{"formula": "TlI", "sg": "Fm-3m", "xc": "DFT-PBE", "ρ_calc [g/cm³]": 6.08, "energy above the lowest-energy combination of other phases [meV per atom]": -303, "E_coh [eV per atom]": 2.34, "experiment": "TlI (Cmcm): density = 7.09 g/cm³ (specific gravity), cohesive energy = 425 kJ/mol (heats of formation)"}
{"formula": "Pd₄BiTe₇", "sg": "P3m1, trigonal", "xc": "optB86b-vdW", "ρ_calc [g/cm³]": 8.46, "energy above the lowest-energy combination of other phases [meV per atom]": 2, "total density of states (TDOS) at E_F [per eV per atom]": 0.34}
{"formula": "Rb₂O", "sg": "P2₁/c, monoclinic", "xc": "DFT-HSE06", "calculated direct gap E_g^dir [eV]": 2.46}
{"formula": "ThBaAs₂", "sg": "P6₃/mmc, hexagonal", "xc": "r2SCAN+rVV10", "bulk modulus [GPa]": 62}
{"formula": "Li₂MnO₆H₆", "sg": "P1, triclinic", "xc": "r2SCAN+rVV10", "remark": "the magnetic order is undecided", "largest local moment [μ_B]": 2.55, "μ_0M [T]": 0.34}
{"formula": "Li3Sc3Te2O12", "sg": "R3", "xc": "G₀W₀@r2SCAN", "calculated minimum direct gap minus fundamental gap from G0W0, excluding exciton binding [eV]": 0.24}
{"formula": "RuYCa₂O₆", "sg": "Cmc2₁, orthorhombic", "xc": "DFT-r2SCAN", "remark": "the magnetic order is undecided", "largest local moment [μ_B]": 1.37, "μ_0M [T]": 0.00, "energetic preference for ferromagnetism over the lowest-lying alternative ordering [meV per magnetic atom]": -1}
{"formula": "Li3NiGa2", "sg": "Imm2", "xc": "DFT-r2SCAN", "total magnetic moment per atom [μ_B/atom]": 0.00}
{"formula": "KYSe2", "sg": "R-3m", "xc": "r2SCAN+rVV10", "average volume per atom [Å³/atom]": 28.6}
{"formula": "shandite-type Sn₂Ni₃S₂", "xc": "r2SCAN+rVV10", "ΔH_f [eV per atom]": -0.42}
{"formula": "CaNi2RhB2", "sg": "P6/mmm", "xc": "DFT-r2SCAN", "total magnetic moment per atom [μ_B/atom]": 0.00}
{"formula": "GaLiO₂", "sg": "P3₂21, trigonal", "xc": "DFT-r2SCAN", "ρ_calc [g/cm³]": 4.34, "E_coh [eV per atom]": 4.64, "experiment": "GaLiO2 (orthorhombic, class 2mm, Pna21): density = 4.19 g/cm³"}
{"formula": "BiSrO₂Br", "sg": "Cmcm, orthorhombic", "xc": "DD-r2SCANH with spin-orbit coupling", "difference between the lowest direct and fundamental band gaps (E_dir − E_g) in DD-r2SCANH [eV]": 0.17}
{"formula": "TiMoF6", "sg": "P21/c", "xc": "DFT-r2SCAN", "ΔH_f [eV per atom]": -3.12}
{"formula": "Sc₂BrCl₂", "sg": "C2/m, monoclinic", "xc": "DFT-r2SCAN", "average volume per atom [Å³/atom]": 26.0}
{"formula": "Co₃CuY₄O₁₂", "sg": "P1̄, triclinic", "xc": "r2SCAN+U", "ΔH_f [eV per atom]": -2.54}
{"formula": "Ga₄IrY", "sg": "Pmma, orthorhombic", "xc": "DFT-r2SCAN", "ρ_calc [g/cm³]": 8.67, "energy above the lowest-energy combination of other phases [meV per atom]": 97, "E_coh [eV per atom]": 4.38, "total density of states (TDOS) at E_F [per eV per atom]": 0.28}
{"formula": "K3Ag3F13", "sg": "P-1", "xc": "DFT-r2SCAN", "ρ_calc [g/cm³]": 3.68, "energy above the lowest-energy combination of other phases [meV per atom]": 30, "E_coh [eV per atom]": 3.00}
{"formula": "BaTi2As2O", "sg": "P4/mmm", "xc": "DFT-PBE", "ρ_calc [g/cm³]": 5.48, "energy above the lowest-energy combination of other phases [meV per atom]": -20, "E_coh [eV per atom]": 5.19, "total density of states (TDOS) at E_F [per eV per atom]": 0.58}
{"formula": "TlHg₃Ba", "sg": "I4mm, tetragonal", "xc": "DFT-r2SCAN", "total magnetic moment per atom [μ_B/atom]": 0.00}
{"formula": "CsAuO2", "sg": "C2/c", "xc": "DFT-HSE06", "calculated direct gap E_g^dir [eV]": 3.57}
{"formula": "Cr₂BPS₆", "sg": "P2₁/m, monoclinic", "xc": "DFT-PBE", "total magnetic moment per atom [μ_B/atom]": 0.00}
{"formula": "Rb3As7", "sg": "R-3", "xc": "DFT-HSE06", "calculated energy gap [eV]": 2.14}
{"formula": "SnFeSr₂O₆", "sg": "P4/mmm, tetragonal", "xc": "DFT-r2SCAN", "remark": "the magnetic order is undecided", "largest local moment [μ_B]": 3.16, "μ_0M [T]": 0.00, "magnitude of the spin polarisation P at the Fermi energy [%]": 0.0, "energetic preference for ferromagnetism over the lowest-lying alternative ordering [meV per magnetic atom]": -2}
{"formula": "Sn₂MgCa₂Sr", "sg": "I4̄2d, tetragonal", "xc": "DFT-r2SCAN", "ρ_calc [g/cm³]": 3.40, "energy above the lowest-energy combination of other phases [meV per atom]": 146, "E_coh [eV per atom]": 2.95}
{"formula": "K2PbCl6", "sg": "Fm-3m", "xc": "r2SCAN+rVV10", "ρ_calc [g/cm³]": 3.29, "energy above the lowest-energy combination of other phases [meV per atom]": 15, "E_coh [eV per atom]": 2.98}
{"formula": "NbLiI₂Br₄", "sg": "P1, triclinic", "xc": "HSEsol", "average volume per atom [Å³/atom]": 32.2}
{"formula": "Ag₄AsO₄Cl", "sg": "P2₁, monoclinic", "xc": "r2SCAN with spin-orbit coupling", "r²SCAN conduction-band-edge Rashba constant [eV Å]": 0.03, "valley splitting at the valence band maximum (r2SCAN) [meV]": 0.000}
{"formula": "Ni₂NdAs₂", "sg": "P4/nmm, tetragonal", "xc": "DFT-PBE", "ρ_calc [g/cm³]": 8.11, "energy above the lowest-energy combination of other phases [meV per atom]": -43, "total density of states (TDOS) at E_F [per eV per atom]": 0.38}
{"formula": "chalcopyrite AgGaS2", "sg": "I-42d", "xc": "DFT-r2SCAN", "ρ_calc [g/cm³]": 4.66, "energy above the lowest-energy combination of other phases [meV per atom]": -79, "E_coh [eV per atom]": 3.54, "experiment": "density = 4.702 g/cm³ (298 K)"}
{"formula": "PbGe₂O₆", "sg": "P3̄1m, trigonal", "xc": "r2SCANh", "average volume per atom [Å³/atom]": 10.6}
{"formula": "Eu₂SiO₃S", "sg": "C2/m, monoclinic", "xc": "r2SCAN+U, with Eu²⁺ and U = 5 eV", "r2SCAN+U energy of the lowest unoccupied 4f state [eV]": 12.2, "highest filled 4f level in r2SCAN+U [eV]": 1.6}